| Formula | Symmetry | Theory | Result |
|---|---|---|---|
| CsSrMn2Cl8 | P-3, no. 147 | r2SCAN+U+rVV10 | nearest neighbours (Mn–Cl) 2.25 Å; nearest neighbours (Sr–Cl) 2.87 Å; nearest neighbours (Cs–Cl) 3.71 Å |
| Pu2Cl8F | P-1, no. 2 | r2SCAN+rVV10 | nearest neighbours (Pu–F) 2.27 Å; nearest neighbours (Pu–Cl) 2.48 Å; nearest neighbours (Cl–Cl) 2.62 Å |
| Co2(AsO4)(OH) (cobalt hydroxyarsenate) | Pnnm, no. 58 | r2SCAN+U | nearest neighbours (H–O) 0.97 Å; nearest neighbours (As–O) 1.69 Å; nearest neighbours (Co–O) 2.00 Å |
| Sc2Zr2Ag | I4/mmm, no. 139 | r2SCAN | nearest neighbours (Sc–Ag) 2.99 Å; nearest neighbours (Sc–Zr) 3.21 Å |
| HfNbMn | Imma, no. 74 | r2SCAN | nearest neighbours (Mn–Mn) 2.62 Å; nearest neighbours (Nb–Nb) 2.67 Å; nearest neighbours (Hf–Nb) 3.09 Å |
| Li3V2(HPO4)2(PO4)2 | P1, no. 1 | r2SCAN+U | nearest neighbours (H–O) 1.03 Å; nearest neighbours (P–O) 1.50 Å; nearest neighbours (V–O) 1.79 Å; nearest neighbours (Li–O) 1.91 Å |
| K4LaAc3Te8 | R-3m, no. 166 | r2SCAN+rVV10 | nearest neighbours (La–Te) 3.26 Å; nearest neighbours (Ac–Te) 3.33 Å; nearest neighbours (K–Te) 3.53 Å |
| Ca2Ni2Ir | C2/c, no. 15 | r2SCAN | nearest neighbours (Ni–Ir) 2.40 Å; nearest neighbours (Ca–Ni) 2.87 Å |